{"compound": "ordered Al0.5Sc0.25In0.25N", "space_group": "R3m", "system": "Hg at the In position (HgIn), site fraction 1/4", "method": "PET-MAD-S 1.6 (machine-learned potential)", "ΔE_sub [eV]": 3.55}
{"compound": "C15b ZrNi5", "system": "Y at the Zr position (YZr), site fraction 1/4", "method": "DFT (r2SCAN)", "remark": "doubtful: it includes the strain energy of another functional's geometry", "ΔE_sub [eV]": 0.75}
{"compound": "ordered W0.5Mo0.5S1.5Te0.5", "space_group": "P3m1", "system": "As at the S position (AsS) (site 2 of 3), site fraction 1/12", "method": "DFT-LDA", "remark": "doubtful: it includes the strain energy of another functional's geometry", "ΔE_sub [eV]": 1.58}
{"compound": "WAl5", "space_group": "P6322", "system": "In at the Al position (InAl) (site 2 of 3), site fraction 1/30", "method": "DFT (PBE)", "ΔE_sub [eV]": 1.30}
{"compound": "Ta3Ge5Si", "space_group": "C2", "system": "Hf at the Ta position (HfTa) (next to 7 Ge and 3 Si), site fraction 1/9", "method": "rev-vdW-DF2", "remark": "doubtful: it includes the strain energy of another functional's geometry", "ΔE_sub [eV]": -0.93}
{"compound": "B1 silver monoiodide", "system": "Zn at the Ag position (ZnAg), site fraction 1/16", "method": "PET-OMat-S (machine-learned potential)", "ΔE_sub [eV]": 0.20}
{"compound": "ordered Ge0.75Si0.25", "space_group": "P-6m2", "system": "Ga at the Si position (GaSi), site fraction 1/8", "method": "DFT (PBEsol)", "ΔE_sub [eV]": 0.13}
{"compound": "Zr4H7O", "space_group": "P-43m", "system": "Nb substituting for Zr, 1 in 8", "method": "PET-OMat-S (machine-learned potential)", "ΔE_sub [eV]": 1.46}